Computed values

When a gain peak (mostly the umbrella of CH3 bonded to C) in the infrared difference spectrum (after less before, reacting groups only, field normal to the surface, 20 cm-1 line width) of the step O-H* + Hf(NEtMe)4 → O-Hf(NEtMe)3* + HNEtMe on Si(100)-(2×1), with one OH and one H on each dimer, and every OH on the same side of the row (1.2 nm² cell) is calculated with r2SCAN+rVV10 (remark: the product may have lower forms), the wave number (harmonic) is 1395 1/cm. When an O atom (of a hydroxyl; neighbours Zn at 1.93 Å (which has 4 O), Zn at 2.02 Å (5 O), Zn at 2.38 Å (5 O); H at 0.971 Å; 0.97 Å from the defect) at interstitial H (charge -1; as a hydroxyl; nearest metals Zn at 2.4 Å, Zn at 2.4 Å, Ga at 2.5 Å, Zn at 2.6 Å and Ga at 2.8 Å) in amorphous phase of In-Ga-Zn-O with 4:2:3 cation stoichiometry is calculated with LAK on r2SCAN geometries (remark: such values missed their lab check; a learned potential made the glass; it may ionize in a larger cell; metals trap two of the electrons, and in HSE06 such forms are almost never as stable as charge +1), the C_Q (e²qQ/h) of ¹⁷O is -5.96 MHz and the quadrupolar asymmetry parameter η_Q is 0.38. We ran ωB97M-V//ωB97X-D3(BJ) on gaseous TiCpMe2 (name: (cyclopentadienyl)dimethyltitanium) (remark: not checked against measurements) and found that its IP_vert is 7.00 eV, its adiabatic ionisation potential (AIP) is 6.77 eV, its vertical first electron affinity is 0.26 eV, its adiabatic electron affinity E_ea is 0.63 eV and its anion vertical electron detachment energy (VEDE) is 0.82 eV. When (dimethylamino)trimethylsilane adsorbed on (101) face of α-cristobalite (SiO2) bearing 4.9 OCH3 groups per square nanometer (lateral cell area 1.63 nm², under 10 Pa of gas) is calculated with transition-state theory on rev-vdW-DF2//r2SCAN+rVV10 (remark: not checked against measurements; a lower, reacted state exists), the log10 of the fractional coverage of physisorbed or chemisorbed intact molecules in equilibrium with the gas at 250 °C, not counting reactions is -10.7.